According to r2SCAN+D3(BJ), a neutral Ti-site vacancy (V_Ti) in TiPt2S2Se4 [#164] (36-atom cell) has a mean outward displacement of first-shell atoms from the defect site of 0.070 angstrom and a maximum change in position of a host atom of 0.213 angstrom.

According to HSE06 hybrid DFT, PtAu2 [#164] (remark: doubtful: it includes the strain energy of another functional's geometry) has a formation enthalpy of 0.00 eV per atom.

According to HISS, the (11-20) face of In2Ga2P3As [#156] (8.0 Å film) (remark: doubtful: it includes the strain energy of another functional's geometry) has an E_surf of 0.59 J/m².

According to DFT (PBEsol), Nb2MoN3 [P-6m2] has a density of states N(E) averaged over approximately EF ± 0.4 eV of 0.402 states/eV per atom.